Calculated properties

PBEsol run on Cs5RbAu2Ge8 (space group No. 6) finished: alloy formation enthalpy from the Pmmn parent compounds Rb3AuGe4 and Cs3AuGe4 = 0.619 meV/atom
PBEsol run on CsRb5Au2Ge8 (space group No. 25) finished: alloy formation enthalpy from the Pmmn parent compounds Rb3AuGe4 and Cs3AuGe4 = -0.087 meV/atom